DFT results

ωB97M-V//ωB97X-D3(BJ) run on gas-phase ion-pair dissociation e⁻ + RhF2Cl → RhFCl⁺ + F⁻ + e⁻ (remark: not checked against measurements; a ground state's spin is unsure) finished: thermodynamic threshold (T = 0 K) = 10.00 eV
hybrid DFT (HSE06) run on an O vacancy near the interface of monoclinic HfO2(001) on amorphous SiO2, 1.9 Å into the amorphous SiO2 from interface 2, at a site bonded to 2 Si (remark: one site in one model) finished: net spin magnetic moment in charge state 0 = 0.00 μ_B, minimum silicon–silicon separation across the vacancy in the 0 charge state = 2.39 Å
rev-vdW-DF2 run on van der Waals stack of 4 MoSe2 monolayers arranged as AbA/BcB/CbC/BaB, bottom-up stacking notation, uppercase anions (remark: not checked against measurements) finished: Δz between the facing atomic planes of layers 1 and 2 (bottom layer = 1) = 3.154 Å, Δz between the facing atomic planes of layers 2 and 3 (bottom layer = 1) = 3.164 Å, Δz between the facing atomic planes of layers 3 and 4 (bottom layer = 1) = 3.155 Å
r²SCAN-D4//ωB97X-D3(BJ) run on gas-phase dissociative electron attachment e⁻ + ZnMe(dmp) → Zn(dmp) + CH3⁻, dmp: 3-dimethylaminopropyl (remark: not checked against measurements) finished: thermodynamic threshold (T = 0 K) = 3.08 eV
optB88-vdW on rev-vdW-DF2 geometries run on bare W(110) substrate, ordered monolayer of the alkyne C8H6 (R-C≡CH → RCC* + ½ H2, R = phenyl), packing density 3.54 molecules/nm², 1 per supercell (remark: not checked against measurements) finished: reaction energy per molecule relative to the uncoated surface and gas-phase molecules (negative = favorable) = -4.00 eV
PBE0-D3(BJ)//ωB97X-D3(BJ) run on dissociative electron ionisation of an isolated AlO2 molecule giving neutral AlO, O⁺ and 2 outgoing electrons (remark: not checked against measurements) finished: thermodynamic threshold (T = 0 K) = 17.55 eV
binary-encounter-Bethe (BEB) theory on Hartree-Fock orbitals with an ωB97M-V threshold run on gaseous TiBr3, name: titanium tribromide (remark: not checked against measurements; its ionization threshold is unsure; Hartree-Fock's electronic state may differ from DFT's) finished: electron collisional ionisation rate coefficient in a Maxwellian plasma with kT_e = 2 eV = 3.9e-16 m³/s, electron collisional ionisation rate coefficient in a Maxwellian plasma with kT_e = 3 eV = 3.4e-15 m³/s, electron collisional ionisation rate coefficient in a Maxwellian plasma with kT_e = 5 eV = 2.3e-14 m³/s, electron collisional ionisation rate coefficient in a Maxwellian plasma with kT_e = 10 eV = 1.1e-13 m³/s
LAK ΔSCF on r²SCAN geometries run on amorphous In-Ga-Zn oxide (In:Ga:Zn = 10:1:1), O atom (of those within 4 Å) whose 1s level changes most at an O vacancy (charge +2) (remark: not checked against measurements; a learned potential made the glass; some sites aren't minima in HSE06; some sites include a lasting rearrangement of the glass) finished: O 1s ΔBE spread (1σ over 16 sites) = 0.34 eV
r²SCAN+rVV10 run on GaN (wurtzite), In content 33.3% of cation sites, (0001) film, biaxial strain ε = +3%, one Ga32In16N48 quasirandom cell, no domain walls (remark: not checked against measurements) finished: e33 = 1.43 C/m², e31 = -0.25 C/m², e15 = -0.21 C/m², effective thin-film piezoelectric coefficient e31,f = -0.72 C/m²
r²SCAN-D4/SMD//B3LYP-D4 run on Ge-Sn bond oxidation in GeSn (modeled as a GeH2(OH)-SnH3 cluster) by peracetic acid (PAA) in aqueous solution, oxidation by a one-step mechanism, 1 mol dm⁻³ etchant, 3 explicit water molecules added (remark: this method missed its lab check; B3LYP-D4 and ωB97M-V disagree, so the saddle may be misplaced) finished: ΔG‡(25 °C, largest rise from reactants or any earlier minimum) = 64.3 kJ mol⁻¹, lg(k/s⁻¹) per bond from Eyring theory at 25 °C and c(etchant) = 1 mol/L = 1.5
r²SCAN+rVV10 run on HBr on clean β-Ga2O3(010), molecular adsorbate, areal density 0.73 nm⁻² (remark: not checked against measurements; the surface is metastable, as it has a lower form; at best metastable, as a reacted form is lower in r2SCAN+rVV10) finished: binding energy to the surface (negative if bound) = -0.74 eV
r²SCAN ΔSCF on r²SCAN+rVV10 geometries run on Mo(110), with half a layer of O in threefold hollows (2×1), C atom (in CH3; bonded to 3 H, and to 3 Mo of the surface) of reacted AlMe2(OiPr) (split into C4H10AlO (on Mo and O) and CH3 (on Mo)), coverage 0.89 per nm² (remark: not checked against measurements; other products may be lower) finished: C 1s core-level shift (CLS) with respect to carbon bonded to 3 H and one Al in the free dimethylaluminium isopropoxide molecule, after adding the work function of the surface without the adsorbate = -0.70 eV, initial-state part of the C 1s shift (relative to C bonded to 3 H and Al in gaseous AlMe2(OiPr), after adding the adsorbate-free surface's work function) = 2.31 eV, final-state (screening) part of the C 1s shift (relative to C bonded to 3 H and Al in gaseous AlMe2(OiPr), after adding the adsorbate-free surface's work function) = -3.01 eV
DFT (r2SCAN) run on O dangling bond (backed by one Si) with added H near the interface of SiO2 on Si(001), 4.0 Å into the a-SiO2 from interface 1 (remark: one site in one model; shallow levels aren't counted; a lower structure may be missing) finished: stable charge state throughout the Si band gap = 0.00 e
PBEsol on r²SCAN+rVV10 geometries run on ferroelectric Pca2_1 Hf0.5Zr0.5O2(001) film sandwiched between Al(110) electrodes under short-circuit conditions, 8-cation-layer film, cation-ordered, fcc Al electrodes strained to the film's lattice, monodomain, sharp interfaces, polarization referenced to the cubic fluorite phase (remark: the same calculation in r2SCAN+rVV10 missed its lab check; the electrode is strained by up to 6.9%; an electrode reconstructed; includes any change in the interface's bonding) finished: switching-induced shift of the electron injection barrier (P away from minus toward the electrode) = -0.29 eV
PBEsol ΔSCF on r²SCAN+rVV10 geometries run on adsorbate-free Rh(111), C atom (bonded to O and 2 C, and to Rh of the surface; C-O 1.36 Å, C-C 1.47 to 1.51 Å, C-surface Rh 2.16 Å) of intact adsorbed acetylacetone (enol), adsorbate coverage of 1.01 per nm² (remark: its lab check passed, but had no case like this) finished: C 1s core-level binding energy relative to EF (calibrated against one experimental peak) = 285.31 eV
r²SCAN with HSE06 band edges run on ferroelectric LiNbO3 (R3c), As on Nb's site finished: zero-phonon line for hole capture in charge state -2 = 3.36 eV, lattice reorganization energy λ (h⁺ capture, initial q = -2) = 0.96 eV, mean phonon energy Eph for capture of a hole by the -2 charge state = 79 meV, lower bound to the Huang-Rhys S factor for hole capture at a centre in charge state -2 = 12.2, classical hole capture barrier from the configuration coordinate diagram (initial charge -2) = 1.49 eV, free-to-bound emission linewidth at 300 K (hole capture in charge state -2) = 0.68 eV
BEEF-vdW on rev-vdW-DF2 geometries run on clean monoclinic HfO2(001), ordered monolayer of the thiol C18H38S (R-SH → RS* + H*, R = octadecyl, H* on a surface anion) (remark: this kind of calculation missed its lab check; at one density or more, includes a rearrangement of the surface) finished: grafting density σ with the lower energy per molecule (tested at 2.53 and 3.79) = 2.53 molecules/nm²
RPBE run on Al_Si at the (211) twin boundary in C11b MoSi2, Γ = 1/0.85 atoms/nm² (remark: not checked against measurements) finished: Rice-Wang change in work of separation per solute atom, solute left in its as-cleaved position (negative if embrittling) = 0.62 eV
DFT (r2SCAN) run on amorphous In-Ga-Zn oxide (In:Ga:Zn = 2:1:2), H atom (of a hydroxyl; nearest O at 1.003 and 1.61 Å; its O has In at 2.10 Å (which has 6 O), Zn at 2.15 Å (5 O), In at 2.38 Å (5 O)) at an O vacancy holding two H (charge +2; as one H on metal and a hydroxyl; the missing O was bonded to 2 In and 2 Zn; nearest metals In at 2.2 Å, In at 2.6 Å, Zn at 2.7 Å, Zn at 3.0 Å and In at 3.8 Å) (remark: such values missed their lab check, which had only other elements; a learned potential made the glass; the structure isn't a minimum in HSE06) finished: quadrupolar coupling C_Q(²H) = 0.183 MHz, quadrupole asymmetry parameter η = 0.01
transition-state theory on rev-vdW-DF2//r²SCAN+rVV10 run on amorphous SiO2 surface with an OH density of 4.1 nm⁻², reaction Mo(CO)6 → Mo(CO)5* + CO at a full inhibitor layer of benzotriazole (bound by benzotriazole + OH* → C6H4N3* + H2O; 2.1 per nm²), A = 1.45 nm², P = 10 Pa (remark: not checked against measurements; one patch of a glass that a learned potential made; the slab has a lower form; with estimated vibrations) finished: log10(net TOF / s⁻¹) at 150 °C, without competing reactions = -11.4, log10(net TOF / s⁻¹) at 250 °C, without competing reactions = -9.3, log10(net TOF / s⁻¹) at 350 °C, without competing reactions = -7.8
r²SCAN on r²SCAN+rVV10 geometries run on bare non-crystalline InGaZnO4, surface O atom (bonded to 2 Zn, and to Si of the adsorbate; 0.6 Å below the adsorbate-free surface's top heavy atom) beside reacted Si(OEt)4 (split into C6H15O3Si (on O and Zn) and C2H5O (on Zn)), adsorbate coverage of 0.86 per nm² (remark: one small patch, and a learned potential made the glass; other products may be lower) finished: net Bader charge of the oxygen atom in the ground state = -1.47 e, Bader charge of O with the core hole (hole charge included) = -0.87 e
one-shot HSE06 on r²SCAN+rVV10 orbitals and geometries run on freestanding (110)-oriented Hf0.5Zr0.5O2 thin film 8 cation layers thick, cut from the ferroelectric orthorhombic Pca2_1 phase, P along c, Hf and Zr ordered on alternate planes, 1 NH substituted for as many O per 37 Å² on each face (remark: not checked against measurements; sensitive to the arrangement of H) finished: change in ionization potential relative to the bare film (from the bulk VBM, averaged over both surfaces) = -0.11 eV
LAK on r²SCAN geometries run on amorphous In-Ga-Zn oxide (In:Ga:Zn = 5:1:3), O atom (bonded to 2 In, 1 Ga and 1 Zn; 3.10 Å from the defect) at an O vacancy (charge +2; the missing O was bonded to 2 In and 2 Zn; nearest metals Zn at 2.3 Å, In at 2.6 Å, Zn at 2.8 Å, In at 2.8 Å and Ga at 3.1 Å) (remark: such values missed their lab check; a learned potential made the glass; includes a lasting rearrangement of the glass) finished: ¹⁷O quadrupole coupling constant (C_Q) = -3.05 MHz
harmonic transition-state theory on r²SCAN+rVV10//rev-vdW-DF2 run on Mo(NH)(PF3)* → Mo(NH)* + PF3* on the Mo/N-terminated β-Mo2N(001) surface (remark: the same calculation in rev-vdW-DF2 missed its lab check on barriers; an earlier saddle may be higher; no saddle was found on the path; further bonds break past the saddle) finished: log10 of the forward rate constant in s⁻¹ at 200 °C = 5.4, log10 of the forward rate constant in s⁻¹ at 300 °C = 6.9, log10 of the forward rate constant in s⁻¹ at 400 °C = 8.0